DFT results

[DFT-r2SCAN] tetragonal Ni7InAs2 (I4/mmm): bulk modulus K = 171 GPa
[DFT-r2SCAN] orthorhombic Pt2Ga (Pmma): bulk modulus K = 212 GPa